Compound; Symmetry; Case; Method; Remark; Result
CeAl2Ge2; P-3m1; (11-20) surface, 8.5 Å film; DFT-r2SCAN; doubtful; spin polarisation of the electronic states near the Fermi level 36.54 %
CrAl12; -; (001) film, about 8 Å thick, with Ga for the outermost Al; DFT-HSE06; -; spin polarisation of the electronic states near the Fermi level 21.03 %
VHf2S4Te2; #12; -; r2SCAN+D3(BJ); -; "spin polarisation of the electronic states near the Fermi level 61.67 %; highest spin magnetic moment among all atomic sites 1.571 μ_B"
Ti2Cr2C3; C2/m; (001) surface, 14.4 Å film; DFT-r2SCAN; doubtful; "spin polarisation of the electronic states near the Fermi level 15.30 %; highest spin magnetic moment among all atomic sites 2.145 μ_B"